## rhombohedral Ir4Cu3 in R3, rhombohedral, 20 GPa
r2SCAN+SOC results
N(E) within ~0.2 eV of EF: 0.822 states/eV per atom

## orthorhombic CoBiTe in Pmn21, orthorhombic
r2SCAN+rVV10 results
N(E) within ~0.2 eV of EF: 0.388 states/eV per atom

## orthorhombic Ta5Al in Cmmm, orthorhombic
WC results
N(E) within ~0.2 eV of EF: 0.956 states/eV per atom

## cubic YAu2Al in Fm-3m, cubic, cell parameters taken from ZrAu2Al
AM05 results
N(E) within ~0.2 eV of EF: 0.392 states/eV per atom
mean Fermi speed: 7.945 10⁵ m/s

## tetragonal Y2IrIn in P4/mmm, tetragonal
DFT-HSE06 results
N(E) within ~0.2 eV of EF: 0.609 states/eV per atom

## rhombohedral ordered CdS0.25Se0.5Te0.25 in R3m, rhombohedral
rSCAN results
N(E) within ~0.2 eV of EF: 0.138 states/eV per atom

## orthorhombic Ti3GaC in Cmcm, orthorhombic, uniaxially strained by -2.4% along [001]
r2SCAN-L results
N(E) within ~0.2 eV of EF: 0.665 states/eV per atom

## tetragonal Ag2CuSbTe4 in I-42m, tetragonal, uniaxially strained by +2% along [100]
r2SCAN+rVV10 results
N(E) within ~0.2 eV of EF: 0.348 states/eV per atom
strain energy: 0.893 meV per atom
uniaxial stress (tension positive): 0.472 GPa